Simulation summary

We ran PBEsol+D3(BJ)-ATM on PtV (P4/mmm, #123) (uniaxially strained by +2% along [001]) (remark: without LO-TO splitting) and found that its top zone-centre optical mode is 231 cm-1.
When ZnAg₂SiS₄ (I4̄, #82) is calculated with r2SCAN+SOC, the directionally averaged hole effective mass (harmonic mean) is 0.963 m0.
We ran SevenNet-l3i5 (machine-learned potential) on Mg3GaO (Pm-3m) and found that its volume is 15.2 Å^3/atom.
When AgMgCa (I4mm, #107) is calculated with PET-OMat-S (machine-learned potential), the elastic tensor component C44 is 22.59 GPa, the Poisson's ratio (Voigt–Reuss–Hill average) is 0.304, the longitudinal acoustic velocity (polycrystalline average) is 4.060 km/s, the transverse wave speed c_T in a polycrystalline solid is 2.154 km/s and the Θ_D (elastic) is 245.8 K.